First-principles data

Task: estimate the r2SCAN+rVV10 result for Rb₂Cu₂AuBr₆ in C2/m, no. 12.
Answer: principal EFG component Vzz at the Rb site 1.70 ×10²¹ V/m², EFG asymmetry (Rb) 0.90, magnitude of the Rb quadrupole coupling constant 5.47 MHz, highest zero-field quadrupole resonance frequency of the Rb nuclei 3.09 MHz, principal EFG component Vzz at the Cu site 6.52 ×10²¹ V/m² and EFG asymmetry (Cu) 0.50

Q: What does r2SCAN give for Y₃Ni₃Zn in Cmcm, no. 63?
A: The principal EFG component Vzz at the Zn site is 8.52 ×10²¹ V/m², the EFG asymmetry (Zn) is 0.48, the magnitude of the Zn quadrupole coupling constant is 25.1 MHz and the highest zero-field quadrupole resonance frequency of the Zn nuclei is 7.23 MHz.

Q: What does r2SCAN give for Pb₂WO₅ in C2/m, no. 12?
A: The principal EFG component Vzz at the W site is -8.64 ×10²¹ V/m² and the EFG asymmetry (W) is 0.58.

Task: estimate the r2SCAN+U result for CoGe₂F₆ in C2/c, no. 15.
Answer: principal EFG component Vzz at the Co site 8.93 ×10²¹ V/m², EFG asymmetry (Co) 0.17, magnitude of the Co quadrupole coupling constant 90.7 MHz, highest zero-field quadrupole resonance frequency of the Co nuclei 19.4 MHz, principal EFG component Vzz at the Ge site -18.7 ×10²¹ V/m² and EFG asymmetry (Ge) 0.64

Task: estimate the r2SCAN result for β-PtO2 in Pnnm.
Answer: principal EFG component Vzz at the O site -17.6 ×10²¹ V/m², EFG asymmetry (O) 0.12, magnitude of the O quadrupole coupling constant 10.9 MHz and highest zero-field quadrupole resonance frequency of the O nuclei 3.27 MHz

Q: What does r2SCAN give for TmBi₂O₄I in P4/mmm, no. 123?
A: The principal EFG component Vzz at the Bi site is -22.2 ×10²¹ V/m², the EFG asymmetry (Bi) is 0.00, the magnitude of the Bi quadrupole coupling constant is 226 MHz, the highest zero-field quadrupole resonance frequency of the Bi nuclei is 37.7 MHz, the principal EFG component Vzz at the O site is 6.19 ×10²¹ V/m² and the EFG asymmetry (O) is 0.83.

Task: estimate the r2SCAN result for Ba₂HfO₂S₂ in I4/mmm, no. 139.
Answer: principal EFG component Vzz at the Ba site 7.81 ×10²¹ V/m², EFG asymmetry (Ba) 0.00, magnitude of the Ba quadrupole coupling constant 44.6 MHz, highest zero-field quadrupole resonance frequency of the Ba nuclei 22.3 MHz, principal EFG component Vzz at the Hf site 14.2 ×10²¹ V/m² and EFG asymmetry (Hf) 0.00

Q: What does r2SCAN give for BaCu₂Se₂ in I4/mmm, no. 139?
A: The principal EFG component Vzz at the Ba site is -2.51 ×10²¹ V/m², the EFG asymmetry (Ba) is 0.00, the magnitude of the Ba quadrupole coupling constant is 14.4 MHz, the highest zero-field quadrupole resonance frequency of the Ba nuclei is 7.18 MHz, the principal EFG component Vzz at the Cu site is 0.25 ×10²¹ V/m² and the EFG asymmetry (Cu) is 0.00.